Calculated properties

rhombohedral LaAlO3 in R-3c, N on O's site next to a vacancy of La, charge +2, C1 symmetry, local vibrational mode: the 2nd highest of 3 found about its light atoms, an asymmetric O-N-O stretch
functional: HSE06 at r2SCAN's lattice
remark: its lab check passed, but had no case like this; the structure may be metastable in r2SCAN; further local modes may be missing
harmonic vibrational frequency: 1239 cm-1

BPSG with an atomic ratio B:P:Si = 3:2:14 (modeled as Si28B6P4O75), one HF molecule, passing through a ring of 6 Si, 1 B and 7 O at one periodic cell's bottleneck, centred 1.99 Å from the nearest atom of the undisturbed structure, closest contact 1.60 Å between H of the gas and O of the glass
functional: transition-state theory on r2SCAN+rVV10
remark: not checked against measurements; the glass is a bond-switching model; for the intact gas, which may also react with the glass; uncertain by an order of magnitude or more; a real film may be far more permeable
decadic logarithm of the gas permeability coefficient in mol·m⁻¹·s⁻¹·Pa⁻¹ for that cell at infinite dilution and 200 °C: -18.3
decadic logarithm of the gas permeability coefficient in mol·m⁻¹·s⁻¹·Pa⁻¹ for that cell at infinite dilution and 400 °C: -17.4
decadic logarithm of the gas permeability coefficient in mol·m⁻¹·s⁻¹·Pa⁻¹ for that cell at infinite dilution and 900 °C: -16.4